Simulation summary

compound; space group; system; method; result
ZnTe; F-43m; Cd on Zn's site at the Te core of the 30° Shockley partial, Burgers vector 1/6⟨112⟩, line along ⟨110⟩, glide plane (111), lowest core structure found, one defect per 17.3 Å of line; r2SCAN; "nearest-neighbour distance of Cd in the bulk, charge state 0 2.79 angstrom; Löwdin partial charge of Cd in the bulk for the 0 charge state 1.19 e; relaxation volume Ω_rel in the bulk for charge state 0 12.2 Å³"
AlN; #186; Cd substituting for Al at an a-type threading edge dislocation (TED), Burgers vector 1/3⟨11-20⟩, line along [0001], glide plane (1-100), core structure: 4 ring, one defect per 10.0 Å of line; r2SCAN; "nearest-neighbour distance of Cd in the bulk, charge state -1 2.17 angstrom; Löwdin partial charge of Cd in the bulk for the -1 charge state 1.56 e"